DFT results

gaseous Ir(NH2)2, name: diamidoiridium / PBE0-D3(BJ)//ωB97X-D3(BJ) (remark: not checked against measurements) / vertical ionization energy 8.01 eV / vertical electron affinity 0.98 eV / adiabatic electron affinity 1.07 eV / anion vertical detachment energy 1.03 eV
gaseous BH2(OEt), name: ethoxyborane / PBE0-D3(BJ)//ωB97X-D3(BJ) (remark: not checked against measurements) / vertical ionization energy 10.90 eV / adiabatic ionization energy 9.89 eV